ordered Mg0.875Cd0.125O [Cmmm] by DD-r²SCANH -> computed min. direct gap 6.727 eV
ordered Pb2Si0.5Ge2.5 [Cm] by DFT (r2SCAN) -> mass density 6.948 g/cm^3, mean nearest-neighbour (NN) spacing 2.566 Å, cell length a 22.42 Å, b 4.337 Å, cell parameter along the c axis 6.228 Å, cell angle beta (conventional cell) 105.6 °